Simulation summary

[r2SCAN+rVV10] LaCuSb2 (P4/nmm), (102) surface: work function φ = 3.9 eV
[r²SCAN] Ta7Nb8IrC16(01-3) surface (No. 2): work function φ = 3.8 eV
[r²SCAN] Nb6IrGa(210) surface (No. 200): work function φ = 4.1 eV
[r²SCAN] La5Sb3(10-10) surface (No. 193): work function φ = 3.4 eV